Calculated properties

| Compound | Space group | Case | Functional | Remark | Result |
|---|---|---|---|---|---|
| CoCu2Al7 | P4/mnc, #128 | dilute W impurity | r²SCAN | it replaces Cu | heat of solution ΔH_sol at the solubility limit 1.52 eV; change in volume on solute incorporation 9.6 Å³ per solute atom |
| HfZrO4 | P21, #4 | Al atom occupying a Hf lattice site (Al_Hf) | r2SCAN with HSE06 band edges | further charges may be stable | emission linewidth at 300 K for electron capture by the 0 charge state 0.70 eV |